Task: estimate the optB88-vdW result for the nickel monosilicide (100) surface (Pmmn) (8.8 Å thick layer) (remark: doubtful: it includes the strain energy of another functional's geometry).
Answer: surface formation energy 1.6 J/m²

Q: What does vdW-DF-cx give for a neutral O vacancy (next to 1 I and 1 Mg) in MgI2O6 (P3) (27-atom cell, from the pure elements) (remark: doubtful: it includes the strain energy of another functional's geometry)?
A: The energy of formation is 1.5 eV.